Calculations on Nb$_3$P$_4$Ta (C2) with PBEsol yield an E$_{form}$ of -1.10 eV/atom.
Calculations on In$_{Si}$ (site 1 of 7) in Si$_7$Sn (P3m1) (on 1 of 28 sublattice sites) with rSCAN yield a D(E) averaged from about 0.4 eV below to about 0.4 eV above E$_F$ of 0.108 states/eV per atom.